First-principles data

low-density non-crystalline InGaZnO4 (mass density 4.75 g/cm³), In atom (bonded to 5 O; to 4 O without the defect; 2.72 Å from the defect) at interstitial H (charge -1; as a hydroxyl; nearest metals Zn at 2.4 Å, In at 2.7 Å, Ga at 3.0 Å, Zn at 3.4 Å and Zn at 4.0 Å)
functional: r2SCAN meta-GGA
remark: such values missed their lab check, which had only other elements; a learned potential made the glass; metals trap two of the electrons, and in HSE06 such forms are almost never as stable as charge +1; includes a lasting rearrangement of the glass
QCC C_Q for In-115: -158 MHz
electric-field-gradient (EFG) asymmetry η: 0.86